A zinc-on-platinum substitution (next to 6 Pt and 6 Sc) in Pt<sub>2</sub>Sc (space group Fddd, orthorhombic) (on 1 of 16 sublattice sites) was studied in HSE06, where its substitution energy equals 1.00 eV. Within r2SCAN, S substituting for Se (next to 2 Hf and 1 Te) in a sheet of HfTeSe4 (1 in 24) is found to have a substitution energy of -0.26 eV. Within BEEF-vdW, Zn substituting for Pt in Ti6PtSn (space group Pm-3) (1 in 4) (remark: doubtful: it includes the strain energy of another functional's geometry) is found to have a substitution energy of 1.81 eV. A phosphorus-on-arsenic substitution in BiLa<sub>4</sub>As<sub>2</sub> (space group P2<sub>1</sub>/m, monoclinic) (on 1 of 8 sublattice sites) was studied in PBEsol, where its substitution energy equals -0.17 eV.